Calculated properties

SrAl2P2 in P63/mmc by r2SCAN shifted to the HSE06 gap -> real part of the refractive index at 589 nm with the electric field perpendicular to c 3.34, index of refraction along c at a wavelength of 589 nm 4.08
TlGeBrF6 in P1 by r2SCAN shifted to the HSE06 gap -> RI at 589 nm (vibration direction 23° from b) 1.71, refractive index at 14° from [001] at a wavelength of 589 nm 1.87, refractive index at 589 nm for light polarized along a 2.34
K2NaLiO2 in Ibam by r2SCAN shifted to the HSE06 gap -> refractive index at 589 nm for light polarized along a 1.72, index of refraction for b-polarized light (589 nm) 1.73, index of refraction along c at a wavelength of 589 nm 1.70
CaMgZnF6 in P-31c by r2SCAN shifted to the HSE06 gap -> real part of the refractive index at 589 nm with the electric field perpendicular to c 1.43, index of refraction along c at a wavelength of 589 nm 1.42
LiMoSiO4 in Cmcm by r2SCAN+U shifted to the HSE06 gap -> refractive index at 589 nm for light polarized along a 1.94, index of refraction for b-polarized light (589 nm) 1.98, index of refraction along c at a wavelength of 589 nm 2.02
K4CaUSi4O14 in P-4n2 by r2SCAN shifted to the HSE06 gap -> real part of the refractive index at 589 nm with the electric field perpendicular to c 1.64, index of refraction along c at a wavelength of 589 nm 1.66
CsKCuCl4 in P2_1/m by r2SCAN+rVV10 shifted to the HSE06 gap -> refractive index n at 32° from [100] (λ = 589 nm) 1.69, refractive index at 42° from [001] at a wavelength of 589 nm 1.77, index of refraction for b-polarized light (589 nm) 1.87
CaPbSn2Cl8 in P-1 by r2SCAN shifted to the HSE06 gap + SOC -> refractive index n at 15° from [100] (λ = 589 nm) 2.05, RI at 589 nm (vibration direction 30° from b) 2.09, refractive index at 32° from [001] at a wavelength of 589 nm 2.14
TlYCdCl6 in P-31c by r2SCAN+rVV10 shifted to the HSE06 gap -> real part of the refractive index at 589 nm with the electric field perpendicular to c 1.84, index of refraction along c at a wavelength of 589 nm 1.83
sodium monouranate (Na2UO4) in Pccn by r2SCAN shifted to the HSE06 gap + SOC -> refractive index at 589 nm for light polarized along a 1.91, index of refraction for b-polarized light (589 nm) 1.89, index of refraction along c at a wavelength of 589 nm 1.90
CsBrF in I4/mmm by r2SCAN+rVV10 shifted to the HSE06 gap -> real part of the refractive index at 589 nm with the electric field perpendicular to c 1.58, index of refraction along c at a wavelength of 589 nm 2.24
TlCrGe2Br8 in P-3 by r2SCAN+U+rVV10 shifted to the HSE06 gap -> real part of the refractive index at 589 nm with the electric field perpendicular to c 2.39, index of refraction along c at a wavelength of 589 nm 2.37
HgNi2Br6 in P-31m by r2SCAN+U+rVV10 shifted to the HSE06 gap -> real part of the refractive index at 589 nm with the electric field perpendicular to c 2.25, index of refraction along c at a wavelength of 589 nm 2.15
CuMn2(PO4)2 in P-1 by r2SCAN+U shifted to the HSE06 gap -> refractive index at 22° from [001] at a wavelength of 589 nm 1.71, RI at 589 nm (vibration direction 16° from b) 1.85, refractive index n at 39° from [100] (λ = 589 nm) 2.00
Na3ScTi2Se6 in C2/m by r2SCAN shifted to the HSE06 gap -> refractive index at 9° from [001] at a wavelength of 589 nm 2.56, refractive index n for 589 nm light polarised nearly normal to the b–c plane 3.32, index of refraction for b-polarized light (589 nm) 3.73
CaZn2(BO3)2 in P-3 by r2SCAN+rVV10 shifted to the HSE06 gap -> real part of the refractive index at 589 nm with the electric field perpendicular to c 1.75, index of refraction along c at a wavelength of 589 nm 1.68